First-principles data

Ga3InAlN5 (Cm, #8) by mBJ → electron effective mass 0.36 m₀
TiSiO4 (I4_1md, #109) by vdW-DF2 → electron effective mass 2.01 m₀
Al3P2As (P3m1), +2.4% biaxial strain in the (0001) plane by SCAN → electron effective mass 0.33 m₀
InGa3Se3S (P3m1, #156) by PBEsol+D3(BJ) → electron effective mass 0.11 m₀
TiSiC2 (P3m1, #156), +1% biaxial strain in the (0001) plane by LDA (remark: doubtful) → electron effective mass 0.76 m₀
Al2PAs (P3m1, #156), +1% uniaxial strain along [0001] by RPBE → electron effective mass 0.35 m₀
KLaHfTiO6 (F-43m, #216) by PBE (remark: doubtful) → electron effective mass 0.67 m₀
Mg5S4Se (R3m) by LDA → electron effective mass 0.23 m₀
Y4InN5 (R-3m, #166) by r²SCAN → electron effective mass 0.35 m₀
cubic SrHfO3, at 2 GPa by PBEsol → electron effective mass 0.46 m₀
SnSi5C6 (Cm) by GFN1-xTB (tight binding) → electron effective mass 0.66 m₀
SnSi3O8 (C2, #5) by PBE → electron effective mass 0.83 m₀